Crystal	System	Theory	Remark	Result
F_O in amorphous In-Ga-Zn-O (In:Ga:Zn = 1:2:1)	site: O, original neighbors: Ga 1.84 Å, Ga 1.93 Å, In 2.10 Å, Zn 2.30 Å, Fermi level: CBM, reference states: ½F2 and ½O2	DD-PBE0	a learned potential made the glass; not checked against measurements; one site in one model	formation energy at charge +1 0.00 eV; formation energy at charge -1 -0.27 eV
rutile (TiO2)	silver substitutional on titanium, μ_tot(q = -1) = 0 μB, μ_tot(q = -2) = 1 μB, q = -2 in a metastable atomic configuration	HSE	the spin is unsure; a lower electronic state was found; depends on the cell's size; such values missed their lab check	emission FWHM at 0 K for electron capture in charge state -1 0.54 eV